DFT results

compound	space group	case	theory	remark	result
a-SiO2 surface at a coverage of 4.1 OH/nm²	-	band of the symmetric C-H stretch of CH2 bonded to C and Si (one mode per cell) at the reacting site after the step O-H* + Si(nPr)(OMe)3 → O-Si(nPr)(OMe)2* + MeOH, cell area 1.5 nm²	DFT (PBEsol)	not checked against measurements; one small patch, and a learned potential made the glass; the product may have lower forms; rough, from few k-points	infrared intensity (per cell, summed over both in-plane directions) 7.5 km/mol
gas-phase ion-pair formation e⁻ + ZnEt(OSiMe3) → Zn(OSiMe3)⁻ + C2H5⁺ + e⁻	-	-	r²SCAN-D4//ωB97X-D3(BJ)	not checked against measurements	thermochemical threshold energy at 0 K 9.20 eV
isolated system of one neutral neon atom and one neutral bromine atom	-	lowest-lying state found, taken as positive with the positive pole at Br	scalar-relativistic r²SCAN	-	dipole moment (1.6 Å apart) -2.58 D; dipole moment (1.8 Å apart) -1.84 D; dipole moment (2 Å apart) -1.24 D; dipole moment (2.2 Å apart) -0.81 D; dipole moment (2.4 Å apart) -0.51 D; dipole moment (2.6 Å apart) -0.32 D
(100)-oriented HfF4 surface	-	reaction Hf* + 4 F* + TMEDA(g) → Hf vacancy + HfF4(TMEDA)(g) (TMEDA = tetramethylethylenediamine) at a top Hf atom (originally bonded to 6 F), 1.52 nm² surface cell	rev-vdW-DF2//r²SCAN+rVV10	not checked against measurements	overall reaction energy per atom removed 0.84 eV
Si(001)-(2×1):Cl at an in-plane strain of +3.0%	-	reaction GeH4(g) + Cl* → H* + GeH3Cl(g) (exchange with a surface group; the two bonds swap partners) at a surface Si atom, 2.51 nm² surface cell	r²SCAN+rVV10	-	zero-point correction to the activation barrier (from the adsorbed state) 0.00 eV; zero-point correction to the transition-state energy (relative to the separated reactants) 0.01 eV; zero-point correction to the adsorption energy before reaction 0.01 eV; zero-point correction to the reaction energy (from the separated reactants to the separated products) 0.03 eV
gas-phase dissociative ionization e⁻ + PH2(NEt2) → PH2⁺ + NEt2 + 2 e⁻	-	-	PBE0-D3(BJ)//ωB97X-D3(BJ)	not checked against measurements	thermochemical threshold energy at 0 K 12.60 eV
amorphous InGaZnO4 with a low mass density of 5.53 g cm⁻³	-	In atom (bonded to 5 O; 3.81 Å from the defect) at interstitial H (charge -1; as H on metal; nearest metals In at 1.9 Å, In at 2.0 Å, In at 3.6 Å, In at 3.7 Å and In at 3.7 Å)	DFT (r2SCAN)	such values missed their lab check, which had only other elements; a learned potential made the glass; usually not the lowest form at this charge	quadrupole coupling C_Q of ¹¹⁵In 148 MHz; field-gradient asymmetry η 0.24
perovskite compound CaZrO3	-	biaxially strained (001) film, ε = -1%, space group P21/m, pseudo-cubic frame with a ≤ b	DFT (PBEsol)	not checked against measurements	lattice constant a 3.951 Å; lattice constant b 3.951 Å; lattice constant c 4.021 Å; volume per formula unit 62.74 Å³; mean bond angle at the anions that join octahedra 144.4 degrees; largest deviation of a cell angle from 90° 2.0 degrees
Hf0.5Zr0.5O2 (polar orthorhombic Pca2₁) doped with Er on 6.25% of the cation sublattice and charge-balanced by vacancies on 1.56% of O sites	-	(111) film, biaxial strain ε = 0%, one quasi-random cation arrangement in a Hf15Zr15Er2O63 cell	r²SCAN+rVV10	-	mean Bader charge of Er 2.20 e; mean Bader charge of Hf 2.73 e; mean Bader charge of Zr 2.69 e; mean Bader charge of O -1.36 e
amorphous SiOCN with 11% H (modelled as Si40O40N18C10H14)	-	one Kr atom	r²SCAN on r²SCAN+rVV10 geometries	not checked against measurements; the glass is a bond-switching model	solution energy at the lowest site (from the free gas, negative if bound, median over 5 cells) -0.09 eV
isolated system of one neutral yttrium atom and one neutral bismuth atom	-	lowest-energy electronic solution found	scalar-relativistic r²SCAN	-	energy of the next electron configuration found above the lowest (0.35 Å apart) 0.87 eV; energy of the next electron configuration found above the lowest (0.4 Å apart) 0.01 eV; energy of the next electron configuration found above the lowest (0.45 Å apart) 0.32 eV; energy of the next electron configuration found above the lowest (0.5 Å apart) 0.42 eV; energy of the next electron configuration found above the lowest (0.6 Å apart) 0.18 eV; energy of the next electron configuration found above the lowest (0.7 Å apart) 0.86 eV
interstitial O in amorphous In-Ga-Zn oxide (In:Ga:Zn = 2:3:1)	-	at a site where it rests at charge 0 as a peroxide ion, with O bonded to Ga at 2.11 Å, In at 2.20 Å, In at 2.54 Å, and O bonded to Ga at 2.16 Å, In at 2.17 Å, In at 2.48 Å	HSE06 (relaxed in HSE06)	a learned potential made the glass; not checked against measurements, and a related check on crystals missed; the RPA puts such levels lower in energy; one site in one model; includes a lasting rearrangement of the glass	transition level below conduction band (0/-2) 1.27 eV
surface reaction TiI4* + AlH2* → AlH2I* + TiI3* on the Al-terminated γ-TiAl(110) surface	-	-	RPBE//rev-vdW-DF2	this method puts whole depositions too far uphill; may include the slab's own magnetism; an adsorbed state has a lower form, perhaps behind a barrier; a bond is so stretched that an adsorbate may be little more than its pieces	reaction energy (each species adsorbed separately) -1.39 eV
a-InGaZnO (In:Ga:Zn = 1:3:6)	-	Zn atom (bonded to 4 O; 3.29 Å from the defect) at an O vacancy holding one H (charge +1; as H on metal; the missing O was bonded to 1 Ga and 3 Zn; nearest metals Ga at 1.7 Å, Zn at 2.1 Å, Zn at 2.4 Å, Zn at 2.8 Å and Zn at 3.3 Å)	DFT (r2SCAN)	such values missed their lab check; a learned potential made the glass	quadrupole coupling C_Q of ⁶⁷Zn 34.3 MHz; field-gradient asymmetry η 0.72
isolated system of one neutral zinc atom and one neutral tungsten atom	-	collision: head-on, energy: CM frame, electronic state: lowest found	scalar-relativistic LDA	not checked against measurements	distance of closest approach (at 300 eV) 0.870 Å; distance of closest approach (at 1000 eV) 0.654 Å; distance of closest approach (at 3000 eV) 0.480 Å
polar orthorhombic (Pca21) ZrO2 with Sr on 3.12% of the cation sites and compensating vacancies on 1.56% of the O sites	-	stress-free, one quasi-random Zr31SrO63 cell, uniform polarization reversal with oxygen crossing the cation planes, through Pbcm	r²SCAN+rVV10	-	mean travel of the anions relative to the cations 0.694 Å; effective charge of an anion over its travel -2.01 e
bare (110) face of tungsten	-	reaction [C2H5O]* + Hf(OtBu)4 → OtBu* + [C2H5O]Hf(OtBu)3 (Hf(OtBu)4 = tetrakis(tert-butoxo)hafnium) at a full inhibitor layer of ethanol (bound by EtOH → C2H5O* + ½ H2; 6.7 per nm²), less one molecule per cell,, in-plane cell area 1.48 nm², pressure of the gas 10 Pa	transition-state theory on r²SCAN+rVV10	not checked against measurements; from a constrained structure, not a true saddle; the reference layer relaxed to a lower form; with estimated vibrations	log10 of the prefactor of the reaction from the adsorbed state in s⁻¹ (250 °C) 9.7; log10 of the rate constant of the reaction from the adsorbed state in s⁻¹ (250 °C) -35.9
Al-doped HfO2/SiO2 on Si(001)	-	Hf atom (bonded to 5 O at 1.93 to 2.21 Å; 0.5 Å into the amorphous SiO2 from the SiO2/HfO2 interface nearest the channel's upper face) in a stack	hybrid DFT (HSE06)	one small model of the interface	intrinsic-atomic-orbital (IAO) charge of Hf (ground state) 1.65 e
zinc blende Al0.83Sc0.17N with In on 2.08% of the cation sites	-	stress-free, one quasi-random Al39Sc8InN48 cell	DFT (PBEsol)	the same calculation in HSE06 missed its lab check	calculated band gap (counting any defect levels) 3.02 eV
HfO2	Pca21	C on O's site next to interstitial H, in its lowest form at each charge	DD-r²SCAN	not checked against measurements	transition level above valence band (-1/-3) 5.40 eV; pressure coefficient of the transition level's height above the valence band (-1/-3) 15 meV/GPa; pressure coefficient of the transition level's depth below the conduction band (-1/-3) -4 meV/GPa
gas-phase ion-pair formation e⁻ + hfac → CF3C(O)CHCO⁻ + CF3⁺ + e⁻	-	parent molecule: the neutral radical of the hexafluoroacetylacetonato ligand	B2GP-PLYP-D3(BJ)//ωB97X-D3(BJ)	not checked against measurements	thermochemical threshold energy at 0 K 8.59 eV
the gas-phase dissociative ionization e⁻ + HfCl4(CO) → HfCl4⁺ + CO + 2 e⁻	-	-	PBE0-D3(BJ)//ωB97X-D3(BJ)	not checked against measurements	thermochemical threshold energy at 0 K 11.51 eV
C2H6(ads) on Mo(111)	-	-	rev-vdW-DF2	-	zero-point energy change on adsorption 0.01 eV; net Bader charge on the adsorbate -0.05 e; work function change on adsorption (one adsorbate per 1.2 nm²) -0.35 eV; highest harmonic wavenumber of the adsorbate 3015 cm-1
near-interface oxygen vacancy in the a-HfO2/a-InGaZn4O7 stack with 2 La substituted for 2 Hf next to the vacancy	-	0.2 Å from interface 1 on the amorphous HfO2 side	DFT (r2SCAN)	one site in one model; the same calculation in HSE06 missed its lab check	transition level above valence band of amorphous InGaZn4O7 (+2/0) 0.79 eV
SiH3(NiPr2) on hydroxyl-covered wurtzite ZnO (10-10) with μ1-OH, bridging OH and H2O densities of 3.0, 3.0 and 3.0 nm⁻², respectively	-	adsorbed without dissociation, 0.75/nm²	r²SCAN+rVV10	at best metastable, as a reacted form is lower in r2SCAN+rVV10	deformation energy of the surface 0.05 eV; deformation energy of the adsorbate 0.04 eV; interaction energy of the deformed adsorbate and surface -0.78 eV; nonlocal dispersion term of the adsorption energy -0.44 eV
entrance-channel complex of the gas-phase Al(C2H5)3 + CH3 → Al(CH3CH)(C2H5)2 + CH4 abstraction	-	S = 1/2	r²SCAN-D4//ωB97X-D3(BJ)	not checked against measurements	enthalpy at 298 K relative to the separated reactants -32.4 kJ/mol
amorphous Ta2O5 with 4.7×10¹⁴ OH/cm²	-	tetraisopropoxohafnium adsorbed, 1.27 nm² supercell	r²SCAN+rVV10	one patch of a glass that a learned potential made; the adsorbed molecule has a nearly broken bond; the slab has a lower form	shortest distance from the molecule's O to the surface's Ta 2.01 Å; shortest distance from the molecule's Hf to the surface's O 2.16 Å; shortest distance from the molecule's O to the surface's H 1.97 Å; elongation of the molecule's most stretched Hf-O bond on adsorption 21 %; net Bader charge of the adsorbed molecule 0.19 e
Cu substituting for Al at the metastable form of the coincidence interface of Al-terminated θ-CuAl2(001) with N-terminated WC-type TaN(0001)	-	substituting on the most compressed Al site, one antisite atom per 1.08 nm², matched at 3:15 surface cells, rotated by 15°, TaN strained by 0.1% and -3.7%	DFT (r2SCAN)	not checked against measurements; an idealized interface, with no sites tried inside the TaN; the clean interface may be only metastable; a lower structure may exist	segregation energy from a substitutional site in bulk CuAl2 (negative if bound) 0.95 eV
decomposition IrI* ⟶ Ir* + I* over Al/Ir-terminated IrAl(110)	-	-	harmonic transition-state theory on r²SCAN+rVV10//rev-vdW-DF2	the same calculation in rev-vdW-DF2 missed its lab check on barriers	log10 of the forward rate constant in s⁻¹ (200 °C) 9.0; log10 of the forward rate constant in s⁻¹ (300 °C) 9.6; log10 of the forward rate constant in s⁻¹ (400 °C) 10.0; log10 of the backward rate constant in s⁻¹ (300 °C, per site at unit coverages) 10.6
gaseous Ge(OH)(acac)	-	name: (acetylacetonato)(hydroxo)germanium	r²SCAN-D4//ωB97X-D3(BJ)	not checked against measurements	vertical ionization energy 8.41 eV; adiabatic ionization energy 7.82 eV; vertical electron affinity 0.17 eV; adiabatic electron affinity 0.75 eV; anion vertical detachment energy 1.12 eV
I in place of one Rh atom in the top plane of the Rh(100) surface	-	I relaxes off the site	r²SCAN+rVV10 on rescaled rev-vdW-DF2 geometries	the same calculation in rev-vdW-DF2 missed its lab check on pure metals; metastable, as the impurity lies lower away from the site	substitution energy (I taken from gaseous HI minus ½ H2, Rh returned to solid Rh) -1.96 eV; segregation energy (from the like site 3.7 Å deep, negative if this site is favored) -4.40 eV
Y3Ag3Ga8	Immm	r2SCAN structure, axes a < b < c	r²SCAN + Boltzmann transport with a constant mean free path	not checked against measurements	transverse orbital magnetoresistance Δρ/ρ (averaged over three axes, with field times mean free path at 100 T nm) 4.0 %; transverse orbital magnetoresistance Δρ/ρ (averaged over three axes, with field times mean free path at 1000 T nm) 81 %; longitudinal orbital magnetoresistance Δρ/ρ (averaged over three axes, with field times mean free path at 100 T nm) 1.9 %; longitudinal orbital magnetoresistance Δρ/ρ (averaged over three axes, with field times mean free path at 1000 T nm) 29 %